Computed values

| compound | case | theory | net Hirshfeld charge on the Te atom [e] | net Hirshfeld charge on the Cl atom [e] | Hirshfeld group charge on the trimethylsiloxy ligand [e] | net Hirshfeld spin population at the Te site | net Hirshfeld spin population at the Cl site | OSiMe3 Hirshfeld spin population |
|---|---|---|---|---|---|---|---|---|
| gaseous TeCl(OSiMe3)⁻ | doublet, anion of: chloro(trimethylsiloxo)tellurium | ωB97X-D3(BJ) | 0.03 | -0.54 | -0.49 | 0.85 | 0.06 | 0.10 |